Calculated properties

* alpha-Al2O3 (R-3c), vacancy of Al next to interstitial H, charge 0, spin 1, about C1 symmetry, nucleus: Al with 6 O at 1.83 to 1.96 Å, 1.87 Å from the atom with the most spin: DFT-HSE06 (remark: the ground state is unsure) e²qQ/h of ²⁷Al -2.04 MHz, EFG asymmetry parameter η 0.28, ∫(ρ↑ − ρ↓) dV over the atom's Voronoi cell -0.007 electrons, PAW-sphere s spin population of the atom -0.003 electrons, N_p↑ − N_p↓ in the atom's PAW sphere -0.005 electrons, integrated d spin density inside the atomic PAW sphere -0.001 electrons
* AlN (aluminum nitride), Al antisite on the N site, charge -1, spin 1/2, about Cs symmetry, nucleus: Al with 4 Al at 2.25 to 2.27 Å, part of the defect and with the most spin: DFT-HSE06 e²qQ/h of ²⁷Al 24.3 MHz, EFG asymmetry parameter η 0.15, ∫(ρ↑ − ρ↓) dV over the atom's Voronoi cell 0.382 electrons, PAW-sphere s spin population of the atom 0.004 electrons, N_p↑ − N_p↓ in the atom's PAW sphere 0.164 electrons, integrated d spin density inside the atomic PAW sphere 0.007 electrons